Computed values

With TASK, we obtain for interstitial H near the interface of Al2O3 on As-terminated In0.5Ga0.5As(001) (0.3 Å into the amorphous Al2O3 from interface 2, the lower As-terminated (001) face of In0.5Ga0.5As against Al2O3, bonded to 1 O at charge +1, bonded to 2 Al at charge -1) (remark: one site in one model; shallow levels aren't counted; includes a wider rearrangement of the stack; its depth differs with its charge) a stable charge state at the VBM of In₀.₅Ga₀.₅As of 1 e and a most stable defect charge when the Fermi energy is at the bottom of the In₀.₅Ga₀.₅As conduction band of -1 e.